Computed values

When a Ga atom (bonded to 5 O at 1.89 to 2.03 Å; 2.1 Å from the defect's centre; 2.5 Å into the amorphous InGa3Zn2O8 from the interface) at an O vacancy (charge 0; 2.5 Å into the amorphous InGa3Zn2O8 from the interface) in a stack of amorphous HfO2 on amorphous InGa3Zn2O8 is calculated with PBEsol ΔSCF on HSE06 geometries (remark: atoms' shifts narrowly missed their lab check; one small model of the interface), the core-level Ga 2p binding-energy shift (relative to the same atom without the defect) is 0.25 eV, the initial-state part of the Ga 2p shift (relative to the same atom without the defect) is 0.60 eV and the final-state (screening) part of the Ga 2p shift (relative to the same atom without the defect) is -0.35 eV.
When the reaction N-H* + HfCp(NMe2)3 → N-Hf(C5H5)(NMe2)2* + HNMe2 (HfCp(NMe2)3 = (cyclopentadienyl)tris(dimethylamido)hafnium) on amorphous Si3N4 slab terminated by F (4.3 per nm²) and NH (4.3 per nm²) (surface cell area 1.16 nm², p = 10 Pa) is calculated with transition-state theory on HSE06-D3(BJ)//r2SCAN+rVV10 (remark: r2SCAN+rVV10 missed its lab check on sticking probabilities; crowded by its periodic images; its edge-sharing tetrahedra may be unusually reactive; one patch of a glass that a learned potential made; other bonds change too; the adsorbed molecule has a nearly broken bond; the slab has a lower form), the Arrhenius activation energy of the reaction from the adsorbed state (250 °C) is 0.57 eV and the log10 of the rate constant of the reaction from the adsorbed state in s⁻¹ (250 °C) is 7.0.
We ran r²SCAN on Os-Al divacancy in Os2Al3 (I4/mmm) (remark: this method missed its lab check on diffusion in compounds; a lower path may exist; uses lower magnetic states in which it wasn't relaxed) and found that its migration barrier (in the basal plane) is 1.71 eV, its activation energy of diffusion, formation plus migration (in the basal plane, stoichiometric crystal at 300 °C) is 5.12 eV, its migration barrier (along c) is 3.79 eV and its activation energy of diffusion, formation plus migration (along c, stoichiometric crystal at 300 °C) is 7.20 eV.
We ran LAK on r2SCAN geometries on a Zn atom (bonded to 4 O; 3.53 Å from the defect) at an O vacancy (charge 0; the missing O was bonded to 2 In and 1 Ga; nearest metals Ga at 1.5 Å, In at 1.8 Å, In at 2.5 Å, Ga at 3.4 Å and Zn at 3.5 Å) in amorphous InGaZnO_x (In/Ga/Zn molar ratio 3/1/2) (remark: such values missed their lab check; a learned potential made the glass) and found that its quadrupole coupling C_Q of ⁶⁷Zn is 12.4 MHz.